The initial uptake of SiH2I2 after the inhibitor butanethiol (100 Pa; a layer with a one-molecule gap in each cell wherever it stays) on bare Cu(111) vs. methylated a-SiO2 as a SiOCH model (2.8 nm⁻² Si-CH3, 1.4 nm⁻² OH) (P_prec = 10 Pa) was studied in transition-state theory on optB88-vdW//r2SCAN+rVV10 (no better than guessing on published processes) (remark: r2SCAN+rVV10 missed its lab check on sticking probabilities; first steps on ideal surfaces, not a film's selectivity; one patch of a glass that a learned potential made; the limits are for a further step that takes 1 s or no time; the slab may have a lower form; this approach missed its lab check on selectivity), where its lower bound on the base-10 logarithm of the uptake rate on Cu(111) relative to SiOCH at 250 °C equals -5.9 and its upper bound of log_10(r_Cu(111)/r_SiOCH), r = uptake rate, at 250 °C equals 7.1.